[r2SCAN+U] La₄GeV₃O₁₆ [C222]: E_form = -3.02 eV/atom
[r2SCAN+rVV10] Nb3S4 [Pnnm]: average volume per atom = 17.5 Å^3/atom
[phonons at Γ and the response to a field (r2SCAN+rVV10)] LiGa2SbSe2 [P63mc], temperature: 300, carriers: electrons, doping: 19: static relative permittivity supplied to AMSET = 10.0, effective energy of the polar optical phonons = 30 meV
[DFT (r2SCAN)] TlY7N7 [P4/mmm]: E_form = -1.74 eV/atom
[DFT (r2SCAN)] PdNiGe [P6̄2m]: bulk modulus K = 180 GPa
[hybrid DFT (HSE06)] Ta₂MnCu₃K₆Se₄S₈ [Fddd]: theoretical band gap E_g = 0.68 eV
[DFT (r2SCAN)] Ni12Ge4BTe7 [R3m], (0001) surface, slab: large: r²SCAN ΔE_ads(Cl) = -1.43 eV, OH adsorption energy (r2SCAN) = -1.79 eV, r2SCAN adsorption energy of Cl relative to that of OH = 0.37 eV
[hybrid DFT (HSE06)] In₂TlKSe₄ [P4/mcc]: theoretical band gap E_g = 2.63 eV